First-principles data

Task: estimate the PET-OMat-S (machine-learned potential) result for Al2 Mo2 Ti1 (space group P4/mbm, no. 127).
Answer: formation enthalpy -0.21 eV atom⁻¹